DFT results

Formula, Case, Theory, Remark, Optical effective mass (undoped host with as many electrons in rigid bands) [m_e], Unscreened plasma energy (undoped host with as many electrons in rigid bands) [eV]
3C-SiC (F-43m) containing 1.5×10²¹ cm⁻³ of substitutional As_Si (3.12% of the Si sublattice), "without spin-orbit coupling, periodic arrangement of neutral dopant atoms, undoped bulk r2SCAN cell dimensions", LAK on r²SCAN geometries, the same calculation in HSE06 missed its lab check, 0.379, 2.34